DFT results

CuZn2InSe4 in I-42m; r²SCAN+rVV10; max. AOFM for longitudinal acoustic waves 35.97 10⁻¹⁵ s³/kg; maximum n⁷p²/(ρv) for Brillouin scattering 296.1 10⁻⁹ m² s/kg; pressure derivative of the average refractive index (dn/dP) -13.83 10⁻³ per GPa; max. stress optical coefficient (SOC) 27.92 per TPa
pyrite-type GeN2; r²SCAN+rVV10; max. AOFM for longitudinal acoustic waves 5.11 10⁻¹⁵ s³/kg; maximum n⁷p²/(ρv) for Brillouin scattering 356 10⁻⁹ m² s/kg; pressure derivative of the average refractive index (dn/dP) -6.05 10⁻³ per GPa; max. stress optical coefficient (SOC) 3.23 per TPa